Mo (molybdenum), (001)-oriented surface, 7.9 Å film | DFT (PBE) | E_surf 3.3 J m-2 [observed: Mo (bcc, Im-3m): mean surface energy = 2.2 J/m²]
Pd (palladium), (111)-oriented surface, 15.7 Å film | DFT (PBEsol) | E_surf 1.7 J m-2 [observed: Pd (fcc, Fm-3m): mean surface energy = 2.1 J/m²]